{"formula": "nitrided SiO2 film on the polar 4H-SiC surfaces", "case": "O atom (bonded to 1 C at 1.43 Å and 1 Si at 1.62 Å with an angle of 135°; 2.6 Å from the defect's centre; 0.6 Å into the amorphous SiO2 from the interface at the C face (000-1) of 4H-SiC) at interstitial H (charge +1; at the interface at the C face (000-1) of 4H-SiC) in a stack", "xc": "r2SCAN ΔSCF on HSE06 geometries", "remark": "atoms' shifts narrowly missed their lab check; one small model of the interface", "O 1s core-level shift relative to the same atom in the defect-free structure [eV]": 0.56}
{"formula": "HfO2/SiO2 on strained Si0.5Ge0.5(001) with the in-plane lattice constant of Si", "case": "O atom (bonded to 2 Si at 1.62 to 1.64 Å with an angle of 150°; 2.0 Å from the defect's centre; at the Si0.5Ge0.5/SiO2 interface at the channel's lower face) at a Si dangling bond (backed by one Ge, one O and one Si) with added F (charge 0; 0.2 Å into the amorphous SiO2 from the Si0.5Ge0.5/SiO2 interface at the channel's lower face) in a stack", "xc": "PBEsol ΔSCF on HSE06 geometries", "remark": "atoms' shifts narrowly missed their lab check; one small model of the interface; the alloy is an ordered stand-in", "O 1s core-level shift relative to the same atom in the defect-free structure [eV]": 0.13, "O 1s binding-energy shift excluding final-state screening, vs. the same atom with no defect [eV]": 0.10, "final-state (screening) contribution to the O 1s binding energy shift relative to the same atom in the defect-free structure [eV]": 0.03}
{"formula": "HfZrO4", "sg": "Pc", "case": "complex of Ga incorporated on the Hf sublattice and a vacancy on the O sublattice, polar orthorhombic phase, Hf and Zr in alternate (001) planes, charge -3, on the O site with 2 Hf at 2.04 to 2.14 Å and 1 Zr at 2.17 Å, atom: O with 1 Ga at 2.05 Å and 2 Zr at 2.05 to 2.06 Å, 2.1 Å from the defect", "xc": "HSE06 ΔSCF on r2SCAN geometries", "remark": "such values missed their lab check", "O 1s core-level shift relative to the same site in the perfect crystal [eV]": -0.82, "O 1s BE shift referenced to the mean over O sites in the pristine host [eV]": -1.05}
{"formula": "SiO2-covered Si(110)", "case": "O atom (bonded to 2 Si at 1.62 to 1.68 Å with an angle of 140°; 2.7 Å from the defect's centre; 0.3 Å into the Si from the interface) at a Si vacancy (charge -2; 2.9 Å into the Si from the interface) in a stack", "xc": "r2SCAN ΔSCF on HSE06 geometries", "remark": "atoms' shifts narrowly missed their lab check; one small model of the interface; includes this model's interface dipole", "ΔBE(O 1s) vs. the interior mean of defect-free amorphous SiO2 [eV]": -1.75}
{"formula": "amorphous In-Ga-Zn-O (In:Ga:Zn = 1:2:1)", "case": "O atom (neighbours Ga at 1.82 Å (which has 4 O), Ga at 1.85 Å (4 O), In at 2.30 Å (4 O); 3.62 Å from the defect) at an O vacancy (charge 0; the missing O was bonded to 1 In and 3 Ga; nearest metals Ga at 1.4 Å, In at 2.0 Å, Ga at 2.3 Å, Ga at 2.6 Å and Ga at 3.5 Å)", "xc": "LAK ΔSCF on r2SCAN geometries", "remark": "not checked against measurements; a learned potential made the glass", "EB(O 1s) − ⟨EB(O 1s, defect-free film)⟩ [eV]": -0.14}
{"formula": "amorphous In-Ga-Zn-O (In:Ga:Zn = 3:1:2)", "case": "O atom (of a hydroxyl; neighbours Ga at 1.92 Å (which has 4 O), In at 2.24 Å (5 O), In at 2.27 Å (6 O); H at 1.041 Å; 1.04 Å from the defect) at interstitial H (charge -1; as a hydroxyl; nearest metals Ga at 2.3 Å, Zn at 2.5 Å, In at 2.6 Å, In at 2.8 Å and Zn at 2.8 Å)", "xc": "r2SCAN ΔSCF", "remark": "a learned potential made the glass; it may ionize in a larger cell; metals trap two of the electrons, and in HSE06 such forms are almost never as stable as charge +1; without the cell's charged background, about 0.2 eV higher per unit of positive charge", "EB(O 1s) − ⟨EB(O 1s, defect-free film)⟩ [eV]": 1.06}
{"formula": "a-Si3N4 terminated by F (4.3 nm⁻²) and NH (4.3 nm⁻²)", "case": "O atom (in O2; bonded to O, and to N of the surface) of reacted O2 (split into O (on N) and O (on Si)), coverage 0.86 per nm²", "xc": "r2SCAN ΔSCF on r2SCAN+rVV10 geometries", "remark": "not checked against measurements; one small patch, and a learned potential made the glass; the surface is metastable, as it has a lower form; other products may be lower; less sure, as electrons probably drifted into a level that the hole pulls down", "O 1s chemical shift referenced to the oxygen atom bonded to 2 H in the free H2O molecule [eV]": -1.21, "final-state term of ΔBE(O 1s) vs. gas-phase H2O (reference O bonded to 2 H) [eV]": -3.93}
{"formula": "amorphous ternary oxide containing indium and gallium in a mole ratio of 1 to 2", "case": "O atom (neighbours Ga at 1.86 Å (which has 5 O), Ga at 1.98 Å (4 O), In at 2.07 Å (5 O); 2.44 Å from the defect) at interstitial H (charge -1; as H on metal; nearest metals Ga at 1.6 Å, Ga at 2.0 Å, Ga at 2.9 Å, Ga at 3.0 Å and In at 3.1 Å)", "xc": "HSE06 ΔSCF on r2SCAN geometries", "remark": "not checked against measurements; a learned potential made the glass; usually not the lowest form at this charge; without the cell's charged background, about 0.2 eV higher per unit of positive charge", "EB(O 1s) − ⟨EB(O 1s, defect-free film)⟩ [eV]": -0.40}
{"formula": "amorphous In-Ga-Zn oxide (In:Ga:Zn = 10:1:1)", "case": "O atom (of a hydroxyl; neighbours Ga at 1.86 Å (which has 5 O), In at 2.24 Å (6 O); H at 0.996 Å; 1.0 Å from the defect) at interstitial H (charge +1; as a hydroxyl; nearest metals Ga at 2.4 Å, In at 2.6 Å, In at 2.8 Å, In at 2.9 Å and Zn at 3.2 Å)", "xc": "HSE06 ΔSCF on r2SCAN geometries", "remark": "a learned potential made the glass; includes a lasting rearrangement of the glass; without the cell's charged background, about 0.2 eV higher per unit of positive charge", "EB(O 1s) − ⟨EB(O 1s, defect-free film)⟩ [eV]": 1.46}
{"formula": "clean Pt(111) surface", "case": "O atom (bonded to 3 Pt of the surface) of adsorbed atomic O, coverage 0.94 per nm²", "xc": "PBEsol ΔSCF on r2SCAN+rVV10 geometries", "remark": "not checked against measurements", "XPS chemical shift of O 1s vs. O bonded to 2 H in H2O(g) (adsorbate-free surface work function added) [eV]": -3.78}
{"formula": "amorphous In-Ga-Zn oxide (In:Ga:Zn = 2:1:3)", "case": "O atom (of a hydroxyl; neighbours Zn at 2.05 Å (which has 5 O), Zn at 2.06 Å (5 O), In at 2.21 Å (6 O); H at 0.985 Å; 0.98 Å from the defect) at interstitial H (charge -1; as a hydroxyl; nearest metals In at 2.3 Å, In at 2.5 Å, Zn at 2.5 Å, Zn at 2.6 Å and Zn at 2.7 Å)", "xc": "r2SCAN ΔSCF", "remark": "a learned potential made the glass; metals trap two of the electrons, and in HSE06 such forms are almost never as stable as charge +1; without the cell's charged background, about 0.2 eV higher per unit of positive charge", "EB(O 1s) − ⟨EB(O 1s, defect-free film)⟩ [eV]": 0.65}
{"formula": "amorphous ternary oxide containing indium and zinc in a mole ratio of 1 to 3", "case": "O atom (of a hydroxyl; neighbours Zn at 2.05 Å (which has 4 O), In at 2.23 Å (6 O), In at 2.27 Å (4 O); H at 0.974 Å; 0.97 Å from the defect) at interstitial H (charge -1; as a hydroxyl; nearest metals In at 2.6 Å, Zn at 2.7 Å, In at 2.7 Å, Zn at 2.9 Å and Zn at 2.9 Å)", "xc": "r2SCAN ΔSCF", "remark": "a learned potential made the glass; it may ionize in a larger cell; metals trap two of the electrons, and in HSE06 such forms are almost never as stable as charge +1; includes a lasting rearrangement of the glass; without the cell's charged background, about 0.2 eV higher per unit of positive charge", "EB(O 1s) − ⟨EB(O 1s, defect-free film)⟩ [eV]": 1.49}